HSE06 predicts that CeHfO4 (C2/c, no. 15) has a computed smallest direct band-gap energy Eg,dir of 3.54 eV.
HSE06 gives olivine-type Mg2SnS4 a computed smallest direct band-gap energy Eg,dir of 3.25 eV and a computed energy gap including spin-orbit interaction of 3.23 eV. Measurements on it find a band gap of 2.05 eV (orthorhombic, approximate).